Computed values

When AlB3PSbAs2 (Cm) is calculated with DFT (r2SCAN), the density of states within about 0.4 eV of the Fermi level is 0.042 states/eV per atom and the energy of mixing from AlB3PAs3 and AlB3PSb3 in the Pm structure is -4.880 meV/atom. We ran hybrid DFT (HSE06) on the (10-10) facet of HfMoSi (P-62m) (6.1 Å thick film) (remark: doubtful: it includes the strain energy of another functional's geometry) and found that its surface energy is 2.56 J/m2. We ran DFT (r2SCAN) on Zr3CrAl2C2 (P3m1) and found that its density of states within about 0.4 eV of the Fermi level is 0.383 states/eV per atom, its spin polarisation near the Fermi level is 10.55 % and its largest spin moment on one atom is 2.168 μB. We ran DFT (r2SCAN) on Co4Ga3Ge (P4/mmm) and found that its magnetic moment is 0.29 μB/atom.